Calculated properties

Q: What does PBEsol give for MoCoSi in P4/nmm, tetragonal?
A: The lowest Γ-point phonon frequency excluding acoustic modes (imaginary reported as negative) is 153.9 cm-1.

Task: estimate the MACE-MPA-0 (machine-learned potential) result for Sc4SnTe3 in Pm-3m, cubic.
Answer: lowest Γ-point phonon frequency excluding acoustic modes (imaginary reported as negative) 35.52 cm-1

Q: What does PET-MAD-S 1.6 (machine-learned potential) give for AgBiTe2 in R3m?
A: The lowest Γ-point phonon frequency excluding acoustic modes (imaginary reported as negative) is 11.29 cm-1.

Task: estimate the MACE-MPA-0 (machine-learned potential) result for LiAgMoO4 in I-4, tetragonal.
Answer: lowest Γ-point phonon frequency excluding acoustic modes (imaginary reported as negative) 59.70 cm-1

Task: estimate the PBEsol result for Hf2GeAs3 in P-4m2, tetragonal.
Answer: lowest Γ-point phonon frequency excluding acoustic modes (imaginary reported as negative) 69.13 cm-1

Q: What does HSE06 give for SrNbSe3 in Pm-3m, cubic?
A: The lowest Γ-point phonon frequency excluding acoustic modes (imaginary reported as negative) is -44.35 cm-1.

Task: estimate the r2SCAN result for Mg2CdHgSe4 in I-42m, tetragonal.
Answer: lowest Γ-point phonon frequency excluding acoustic modes (imaginary reported as negative) 37.22 cm-1

Q: What does r2SCAN give for ZrRhAl in P-62m, hexagonal?
A: The lowest Γ-point phonon frequency excluding acoustic modes (imaginary reported as negative) is 98.17 cm-1.